regular Si-O bond near the interface of nitrided SiO2 on Si0.75Ge0.25(110) strained to Si, 0.0 Å into the amorphous SiO2 from interface 1, total charge 0, reaction: among the atoms of Si-O + H2, a step that breaks H-H and forms Si-H and O-H
functional: RPBE
remark: one path at one site in one model; a more direct path may be much lower; not checked against measurements
transition-state energy, E_TS, with the bare neutral site and H2 in the gas phase as the energy zero: 2.55 eV

reactant complex of the gas-phase abstraction Sc(Me-amd)Cp2 + CH3 → Sc(CH3NC(CH2)NCH3)Cp2 + CH4, doublet; Me-amd: N,N'-dimethylacetamidinate
functional: ωB97X-D3(BJ)
entropy with respect to the infinitely separated reactants (298 K, 1 bar): -110.1 J/(mol K)
overall charge on the first reactant's atoms by Hirshfeld (stockholder) partitioning: -0.02 e
integrated spin density on the atoms of reactant 1: 0.03

gas-phase reaction Sn(CH3)3I + HI → Sn(CH3)2I2 + CH4
functional: PBE0-D3(BJ)//ωB97X-D3(BJ)
remark: the same calculation in ωB97M-V missed its lab check on activation energies
activation enthalpy ΔH‡ at 298 K for the singlet pathway from isolated reactants: 64.0 kJ mol⁻¹

N on O's site with added H near the interface of amorphous Al2O3 on β-Ga2O3(-201), 1.1 Å into the β-Ga2O3 from interface 1
functional: HISS
remark: one site in one model; a metastable level in HSE06; the passivant doesn't stay bonded at the defect; its depth differs with its charge; the same calculation in HSE06 missed its lab check
(+1/0) charge-state transition level above the valence-band edge of β-Ga2O3: 1.79 eV

the gas-phase protolysis In(CH3)2F + HF → In(CH3)F2 + CH4
functional: CCSD(T)//ωB97X-D3(BJ)
remark: the same calculation in ωB97M-V missed its lab check on activation energies; its basis overbinds saddles with such heavy atoms, so the barrier is probably too low
activation enthalpy ΔH‡ at 298 K for the singlet pathway from isolated reactants: 34.1 kJ mol⁻¹

titanium aluminum nitride TiAlN2 (I41/amd, tetragonal), migration of the C interstitial, at rest C takes a site of N and pushes that atom out, in the slowest direction, along [001]
functional: PBEsol + harmonic transition-state theory on rescaled r²SCAN geometries and vibrations
remark: not checked against measurements; most of the impurity would be trapped at vacancies, so a measured diffusivity would be lower
log10 of the diffusion coefficient in m²/s at 100 °C: -37.0
log10 of the diffusion coefficient in m²/s at 400 °C: -23.1
log10 of the diffusion coefficient in m²/s at 800 °C: -16.7
activation energy for diffusion from the Arrhenius slope at 400 °C: 2.30 eV
log10 of the diffusion pre-exponential factor D_0 (m²/s) at 400 °C: -5.9

4H-silicon carbide, defect pair of a vanadium substitutional on Si and a S substitutional on C, 4H polytype, charge 0, spin 3/2, on the quasi-cubic site of C and the quasi-cubic site of Si, about Cs symmetry, nucleus: V with 4 C at 2.02 to 2.49 Å and 1 S at 2.30 Å, part of the defect and with the most spin
functional: HSE06
remark: transition-metal guests' couplings missed their lab check; the orbital term is left out, and may be large
A_iso(⁵¹V): -72.4 MHz
dipolar ⁵¹V hyperfine coupling T (A∥ = a_iso + 2T): -6.81 MHz

[Hf(C9H6NO)(OH)5]²⁻ in aqueous solution, pentagonal bipyramidal, singlet, ligand bound by 1 phenolic O and 1 ring N; ligand, in any protonation state: 8-hydroxyquinolinate
functional: B3LYP-D4/C-PCM with no outer waters
bond length Hf–O(phenolic): 2.248 angstrom
r(Hf–N_ring): 2.540 angstrom
shortest Hf–OH bond length: 2.115 angstrom
max. hafnium–hydroxide bond length r(Hf–OH): 2.148 angstrom

the aqueous cleavage of the Ge-O bond of Ge(OH)3-OSiH3 (a cluster model of SiGe's oxide) by HF, no further explicit waters, etchant at 1 mol/L, associative path
functional: LC-ωPBE-D3(BJ)/SMD//B3LYP-D4
remark: this method missed its lab check
reactant-complex free energy at 25 °C, referenced to the free reactants: 5.9 kJ mol⁻¹
ΔG‡(TS1) vs. separated reactants (Ge–F formation + H transfer, 25 °C): 71.0 kJ mol⁻¹
G(first intermediate, adduct) − G(separated reactants) at 25 °C: -6.1 kJ mol⁻¹
ΔG(separated reactants → TS2) at 25 °C (H transfer): 72.0 kJ mol⁻¹
Gibbs free energy of the second intermediate (adduct) relative to the separated reactants at 25 °C: 11.5 kJ mol⁻¹
free energy of the third transition state (Ge-O bond breaking) with respect to the isolated reactants at 25 °C: 12.1 kJ mol⁻¹

Ag atom inserted into amorphous Si3N4, charge -1, Fermi level at mid-gap, mean over cells' lowest sites
functional: r2SCAN
remark: not checked against measurements; a learned potential made the glass; the guest binds to a flaw of the glass in some cells
E_sol (ref. bulk Ag): 1.95 eV
incorporation energy relative to an isolated Ag atom: -0.92 eV

a-SiO2-coated a-InGaZnO4, added N atom (bonded to 1 O at 1.47 Å, 1 Si at 1.78 Å, 1 Zn at 1.91 Å and 1 In at 2.28 Å; 0.3 Å into the amorphous InGaZnO4 from the interface) at an O vacancy with added N (charge +1; 0.3 Å into the amorphous InGaZnO4 from the interface) in a stack
functional: PBEsol ΔSCF on HSE06 geometries
remark: atoms' shifts narrowly missed their lab check; one small model of the interface; includes a wider rearrangement of the stack
XPS binding energy of N 1s from the valence-band edge of amorphous InGaZnO4, with single-line calibration to experiment: 397.68 eV

Zn2SnO4 (P4122) with 6.25% of the Sn atoms replaced by W (7.7×10²⁰ cm⁻³), periodic array of neutral dopants, at the undoped r2SCAN lattice, no spin-orbit coupling
functional: r2SCAN
remark: not checked against measurements; dopant states pin the Fermi level, so the carrier count is an estimate
supercell magnetic moment per dopant atom: 1.02 μ_B
site-projected magnetic moment of W: 0.77 μ_B
magnetic moment μ_NN on the neighbors of W: 0.05 μ_B

AlN:O (P6_3mc, N_O = 6.7×10²⁰ cm⁻³, substitutional on 1.39% of the N sublattice), periodic array of neutral dopants, at the undoped r2SCAN lattice, no spin-orbit coupling
functional: TASK on r²SCAN geometries
remark: the same calculation in HSE06 missed its lab check
Burstein–Moss shift of the undoped host at the same electron concentration in the rigid-band approximation: 0.800 eV
optical mass m_opt of the unperturbed host bands filled to the same electron concentration: 0.453 m_e
unscreened plasmon energy of the undoped host at matched electron density in the rigid-band approximation (RBA): 1.43 eV

cubic boron nitride, Be_B-Be_B associate, charge -1, spin 1/2, about C2v symmetry, nucleus: N with 2 B at 1.49 Å and 2 Be at 1.69 to 1.70 Å, with the most spin
functional: DD-PBE0 on HSE06 geometries
¹⁴N isotropic hyperfine coupling constant: 13.2 MHz
¹⁴N anisotropic hyperfine constant b (A∥ = a + 2b): 23.3 MHz
¹⁴N quadrupole coupling constant e²qQ/h: 2.63 MHz
Voronoi spin population of the atom: 0.408 electrons

amorphous indium-zinc oxide (1:2 In:Zn), O atom (bonded to 2 In and 2 Zn; 3.29 Å from the defect) at an O vacancy holding two H (charge +2; as one H on metal and a hydroxyl; the missing O was bonded to 1 In and 3 Zn; nearest metals Zn at 1.9 Å, Zn at 2.0 Å, In at 2.2 Å, Zn at 2.2 Å and Zn at 2.8 Å)
functional: LAK on r²SCAN geometries
remark: such values missed their lab check; a learned potential made the glass
¹⁷O quadrupolar coupling constant C_Q: 2.90 MHz

ZnTe (space group F-43m) doped with Na to 1.1×10²¹ cm⁻³ (6.25% substitution of Zn), periodic array of neutral dopants, at the undoped r2SCAN+rVV10 lattice, no spin-orbit coupling
functional: HSE06 on r²SCAN geometries
remark: not checked against measurements
cell volume times rms matrix element of the dopant potential between valence states separated by 0.73 Å⁻¹ and lying 0.23 eV from the band edge: 65 eV Å³

silicon-I, Te_Si-Pt_Si associate, charge +1, spin 1/2, about Cs symmetry, nucleus: Te with 3 Si at 2.57 Å and 1 Pt at 2.59 Å, part of the defect, 2.59 Å from the atom with the most spin
functional: DD-PBE0 on HSE06 geometries
remark: rough, as it's sensitive to the k-mesh; the isotropic part lacks core polarization
isotropic ¹²⁵Te hyperfine coupling a: 77.6 MHz
anisotropic ¹²⁵Te hyperfine constant b (A∥ = a + 2b): 4.97 MHz

the reaction Ru(cymene)(chd)* + O* → Ru(chd)* + cyclo[C(CH(CH3)2)CH(O)CHC(CH3)CHCH]* on Ru(0001) precovered with 5.0 O per nm², 1.59 nm² cell, chd: 1,3-cyclohexadiene, cymene: p-cymene
functional: rev-vdW-DF2
remark: this method missed its lab check on clean surfaces' barriers; only an estimate, as no saddle converged; the clean surface's cell may differ in width; the clean surface's value is doubtful
coverage-induced shift of the transition-state energy from its clean-surface value, both relative to the gas phase: 0.99 eV

amorphous indium-gallium oxide (1:2 In:Ga), In atom (bonded to 6 O; 2.68 Å from the defect) at interstitial H (charge -1; as H on metal; nearest metals Ga at 1.5 Å, In at 2.7 Å, Ga at 2.8 Å, Ga at 3.5 Å and Ga at 3.6 Å)
functional: LAK on r²SCAN geometries
remark: such values missed their lab check, which had only other elements; a learned potential made the glass; usually not the lowest form at this charge; includes a lasting rearrangement of the glass
¹¹⁵In quadrupolar coupling constant C_Q: -172 MHz

the gas-phase reaction HfCp2Cl2 + SiH(OSiH3)3 → HfHCpCl2 + Si(OSiH3)3(cyclo[CHCHCHCHCH]), second reactant: a molecular model of a hydride; surface modeled: silica
functional: PBE0-D3(BJ)//ωB97X-D3(BJ)
remark: not checked against measurements
heat of reaction ΔH at 298 K: 135.2 kJ mol⁻¹

fluorinated monoclinic HfO2(-111), with 18.3 F per nm², reaction Hf* + 4 F* + Hhfac(g) → Hf vacancy + HfF3(hfac)(g) + HF(g) at a top Hf atom (originally bonded to 6 F; already out on the surface, 6.3 Å from its lattice site), in a rebuilt form of the surface, 1.31 nm² cell
functional: ωB97M-V//r²SCAN+rVV10
remark: r2SCAN+rVV10 missed its lab check on which materials etch; the surface has many rebuilt forms, and lower ones may exist; the surface is metastable, as it has a lower form
net reaction energy per atom removed: 2.41 eV

single Sn adatom at a type-A step edge (square microfacet) of Hf(0001)
functional: transition-state theory on r²SCAN+rVV10 with PBEsol's prefactor
remark: this method missed its lab check on barriers; the slab's magnetism may be an artefact
terrace diffusion hop rate per path at 25 °C: 5.5e+08 s⁻¹
terrace diffusion hop rate per path at 100 °C: 2.8e+09 s⁻¹
terrace diffusion hop rate per path at 250 °C: 1.7e+10 s⁻¹
terrace diffusion hop rate per path at 400 °C: 4.8e+10 s⁻¹

zirconium mononitride (Fm-3m, cubic), freestanding 2.98-nm-thick (100)-oriented thin film, 13 atomic layers
functional: PBEsol + non-self-consistent spin-orbit coupling on rescaled r²SCAN geometries
N(E_F): 0.316 states/(eV atom)

rock-salt magnesia, Na_Mg-N_O associate, charge +1, spin 1/2, about Cs symmetry
functional: DD-PBE0 on HSE06 geometries
remark: this charge is never the stable one
total net spin on magnesium atoms: 0.04 electrons
total net spin on nitrogen atoms: 0.76 electrons
total net spin on sodium atoms: 0.00 electrons
total net spin on oxygen atoms: 0.20 electrons